| Crystal | Symmetry | Case | Theory | Wavenumber of the lowest-lying optical phonon at the Brillouin zone centre (negative if imaginary) [cm^-1] |
|---|---|---|---|---|
| potassium zinc antimonide K<sub>4</sub>ZnSb<sub>2</sub> | R-3m | +2% biaxial strain parallel to (10-10), zero out-of-plane strain | HSE06 hybrid DFT | 26.69 |